Calculated properties

Formula, System, Method, Remark, Result
clean (110)-oriented RuAl surface, "surface Ru atom (bonded to 6 Al and 4 Ru, and to Cl of the adsorbate; 0.1 Å above the adsorbate-free surface's top heavy atom; one of 3 alike) beside reacted TaCl5 (split into Cl4Ta (on Al and Ru) and Cl (on Al and Ru)), coverage = 1.00/nm2", PBEsol ΔSCF on r²SCAN+rVV10 geometries, "its lab check passed, but had no case like this; its calibration, in a metal, may not carry over; other products may be lower", "EB(Ru 3d5/2) (EF = 0, calibrated to one experimental line) 278.71 eV"
bare (0001)-oriented ruthenium surface, "surface Ru atom (bonded to H and 9 Ru; level with the adsorbate-free surface's top heavy atom; one of 3 alike) beside reacted HCl (split into Cl (on Ru) and H (on Ru)), coverage = 0.99/nm2", r²SCAN ΔSCF on r²SCAN+rVV10 geometries, other products may be lower, "EB(Ru 3d5/2) (EF = 0, calibrated to one experimental line) 279.68 eV; Ru 3d5/2 BE shift from the substrate signal -0.31 eV; initial-state part of BE(Ru 3d5/2) − BE(substrate Ru 3d5/2) -0.24 eV; final-state (screening) contribution to the Ru 3d5/2 binding energy shift from the substrate line -0.07 eV"